{"formula": "monoclinic ordered HfTe0.75Se1.25", "sg": "Pm, monoclinic", "case": "temperature: 300, bands: hse06, doping: 20", "xc": "Boltzmann transport at a constant relaxation time (r2SCAN's bands fitted to HSE06's, with spin-orbit coupling)", "Seebeck coefficient at 300 K and a hole concentration of 10²⁰ cm⁻³ in the constant relaxation time approximation [uV/K]": 59, "p-type conductivity mass at 300 K and a doping level of 10²⁰ cm⁻³ [m₀]": 0.23, "Fermi surface complexity factor at 300 K for a hole concentration of 10²⁰ cm⁻³": 2.7, "(S²σ)_max for hole doping (CRTA, τ = 10 fs, T = 300 K) [μW/(cm K²)]": 7.5, "doping-optimized p-type power factor along the most favorable axis at 300 K for a 10 fs scattering time [μW/(cm K²)]": 17.0, "peak σS² along the most favourable axis relative to σS² along the least favourable axis at equal p-type doping (300 K)": 368.1}
{"formula": "cubic Ra3SnO", "sg": "Pm-3m, cubic", "case": "temperature: 300, bands: hse06, doping: 20", "xc": "Boltzmann transport at a constant relaxation time (r2SCAN's bands fitted to HSE06's, with spin-orbit coupling)", "Seebeck coefficient at 300 K and a hole concentration of 10²⁰ cm⁻³ in the constant relaxation time approximation [uV/K]": 46, "p-type conductivity mass at 300 K and a doping level of 10²⁰ cm⁻³ [m₀]": 0.19, "Fermi surface complexity factor at 300 K for a hole concentration of 10²⁰ cm⁻³": 2.4, "(S²σ)_max for hole doping (CRTA, τ = 10 fs, T = 300 K) [μW/(cm K²)]": 8.3, "doping-optimized p-type power factor along the most favorable axis at 300 K for a 10 fs scattering time [μW/(cm K²)]": 8.3, "peak σS² along the most favourable axis relative to σS² along the least favourable axis at equal p-type doping (300 K)": 1.0}
{"formula": "LaScNi2Bi2", "sg": "P-4m2", "case": "temperature: 300, bands: hse06, doping: 20", "xc": "Boltzmann transport at a constant relaxation time (r2SCAN's bands fitted to HSE06's, with spin-orbit coupling)", "Seebeck coefficient at 300 K and a hole concentration of 10²⁰ cm⁻³ in the constant relaxation time approximation [uV/K]": 74, "p-type conductivity mass at 300 K and a doping level of 10²⁰ cm⁻³ [m₀]": 0.40, "Fermi surface complexity factor at 300 K for a hole concentration of 10²⁰ cm⁻³": 1.6, "(S²σ)_max for hole doping (CRTA, τ = 10 fs, T = 300 K) [μW/(cm K²)]": 4.7, "doping-optimized p-type power factor along the most favorable axis at 300 K for a 10 fs scattering time [μW/(cm K²)]": 4.7, "peak σS² along the most favourable axis relative to σS² along the least favourable axis at equal p-type doping (300 K)": 1.0}
{"formula": "orthorhombic ordered Sn0.75Ge0.25", "sg": "Pna2_1, orthorhombic", "case": "temperature: 300, bands: hse06, doping: 20", "xc": "Boltzmann transport at a constant relaxation time (r2SCAN's bands fitted to HSE06's, with spin-orbit coupling)", "Seebeck coefficient at 300 K and a hole concentration of 10²⁰ cm⁻³ in the constant relaxation time approximation [uV/K]": 62, "p-type conductivity mass at 300 K and a doping level of 10²⁰ cm⁻³ [m₀]": 0.44, "Fermi surface complexity factor at 300 K for a hole concentration of 10²⁰ cm⁻³": 1.1}
{"formula": "Ba3PbO", "sg": "P63/mmc", "case": "temperature: 300, bands: hse06, doping: 20", "xc": "Boltzmann transport at a constant relaxation time (r2SCAN's bands fitted to HSE06's, with spin-orbit coupling)", "Seebeck coefficient at 300 K and a hole concentration of 10²⁰ cm⁻³ in the constant relaxation time approximation [uV/K]": 57, "p-type conductivity mass at 300 K and a doping level of 10²⁰ cm⁻³ [m₀]": 0.32, "Fermi surface complexity factor at 300 K for a hole concentration of 10²⁰ cm⁻³": 1.4, "(S²σ)_max for hole doping (CRTA, τ = 10 fs, T = 300 K) [μW/(cm K²)]": 4.5, "doping-optimized p-type power factor along the most favorable axis at 300 K for a 10 fs scattering time [μW/(cm K²)]": 6.3, "peak σS² along the most favourable axis relative to σS² along the least favourable axis at equal p-type doping (300 K)": 7.3}